Task: estimate the harmonic transition-state theory on rev-vdW-DF2 result for the reaction Rh(cyclo[CH2CHCHCHCHCH])(EtCp)* → Rh(EtCp)* + cyclo[CH2CHCHCHCHCH]* on Rh(100) (remark: this method missed its lab check on barriers; an adsorbate's ring lies on the surface, and has nearly left its metal; the barrier may be far too high, as the path may not begin at the reactant's lowest pose).
Answer: log10(k<sub>f</sub>/s⁻¹) at 200 °C 3.6, log10(k<sub>f</sub>/s⁻¹) at 300 °C 5.2 and log10(k<sub>f</sub>/s⁻¹) at 400 °C 6.4

Q: What does r2SCAN meta-GGA give for C on Si's site next to P on Si's site in 3C-SiC (space group F-43m) (3C polytype, charge +1, Cs symmetry, local vibrational mode: the 4th highest of 6, mostly of atoms other than the defect's C and P, in a phonon gap)?
A: The squared amplitude of the normalized mass-weighted eigenvector on a C atom 1.84 Å from the defect P is 0.37, the squared amplitude of the mode's normalized mass-weighted eigenvector on one C atom 1.72 Å from the defect's C is 0.16, the squared amplitude of the mode's normalized mass-weighted eigenvector on one C atom 1.69 Å from the defect's C is 0.05, the kinetic-energy fraction of the mode carried by the higher-contributing of 2 C atoms 1.67 Å from the defect's C is 0.04, the mode localisation by kinetic energy fraction on the more weakly participating of 2 C neighbours 1.67 Å from the defect's C is 0.03 and the greater of the fractional contributions to the mode kinetic energy from the 2 C neighbours 1.81 Å away from the P of the defect is 0.02.

Q: What does r²SCAN on HSE06 geometries give for Sc on the Hf site complexed with W on the Hf site in monoclinic HfO<sub>2</sub> (space group P2<sub>1</sub>/c) (charge -1, spin 1, about C1 symmetry, nucleus: O with 1 W at 1.99 Å, 1 Hf at 2.03 Å and 1 Sc at 2.17 Å, 1.99 Å from the atom with the most spin) (remark: in a test radical the isotropic part was over 25% off the all-electron value)?
A: The isotropic ¹⁷O hyperfine constant A<sub>iso</sub> is -3.45 MHz and the uniaxial hyperfine constant b of the oxygen-17 nucleus (A∥ = a + 2b) is -2.47 MHz.

Q: What does rev-vdW-DF2 with spin-orbit coupling give for SnSSe (Se-Sn-S upward) on ZrSe<sub>2</sub>, AbC BaC stacked heterobilayer (stacking listed bottom to top, anions in uppercase, layers strained to a common in-plane lattice constant) (remark: not checked against measurements; rough, as the gap is nearly or fully closed)?
A: The VB edge position at Γ relative to E<sub>vac</sub> on the upper side is -5.963 eV, the VBM weight on layer 1 from the bottom is 98 %, the VBM weight on layer 2 from the bottom is 2 %, the E<sub>CBM</sub>(M) − E<sub>vac</sub> (top side) is -5.815 eV, the projected weight of the lowest-energy conduction band state on layer 1 from the bottom is 72 % and the projected weight of the lowest-energy conduction band state on layer 2 from the bottom is 28 %.

Q: What does DD-r²SCAN give for Ru on the Ti site in rutile O<sub>2</sub>Ti (spin-polarized, total moment 2 μB at charge state 0 and 1 μB at charge state -1) (remark: depends on the cell's size; such values missed their lab check)?
A: The Franck–Condon relaxation energy in charge state 0 after a vertical transition from charge state -1 is 0.70 eV, the electron–phonon coupling strength (Huang–Rhys factor) in charge state 0, from the geometry of charge state -1 is 13, the effective mode energy in charge state 0, one-dimensional 0/-1 configuration coordinate is 45 meV, the Franck–Condon relaxation energy in charge state -1 after a vertical transition from charge state 0 is 0.67 eV, the electron–phonon coupling strength (Huang–Rhys factor) in charge state -1, from the geometry of charge state 0 is 12 and the effective mode energy in charge state -1, one-dimensional 0/-1 configuration coordinate is 44 meV.

Q: What does r²SCAN+rVV10 give for dicobalt hexacarbonyl tert-butylacetylene adsorbed on fluorinated bixbyite Y2O3(111), with 3.1 bridging F per nm² (coverage 0.52 per nm², intact) (remark: a bond of the surface opens)?
A: The surface distortion energy is 5.53 eV, the adsorbate preparation energy is 2.79 eV, the interaction energy of the strained adsorbate and surface in the distortion/interaction analysis is -9.95 eV and the nonlocal dispersion component of E<sub>ads</sub> is -0.75 eV.

Q: What does rev-vdW-DF2 on r²SCAN+rVV10 geometries give for the reaction Sn-O + H2 → Sn-H + H-O of one molecule with one Sn-O bond in amorphous ZnSnO<sub>3</sub> network (for one 2.11 Å bond chosen for a low-energy transition state, attacked Sn bonded to 6 O, leaving O bonded to 1 Zn and 2 Sn at 116° and 133° to that bond) (remark: the same calculation in r2SCAN+rVV10 missed its lab check on reaction energies; a learned potential made the glass; other bonds change too; the search is unsure in glasses with a metal; reducing the cations instead may be far more favourable; the molecule falls apart with no barrier; includes a lasting rearrangement of the glass)?
A: The overall reaction energy from the free gas molecule and guest-free glass to the product (negative if downhill) is 0.40 eV.

Q: What does harmonic transition-state theory on RPBE//rev-vdW-DF2 give for the reaction Ni(CH2CHCH2)(Cp)* → Ni(cyclo[CCHCHCHCH])(CH2CHCH2)* + H* on Si-terminated NiSi2(111) precovered with 5.2 CH3 per nm² (in-plane cell area 1.15 nm²) (remark: only an estimate, as no saddle converged; may be too fast, as any rise to the separated fragments isn't counted)?
A: The log₁₀ of the reaction probability per gas-surface collision at 300 °C, without blocking by the layer is -25.4.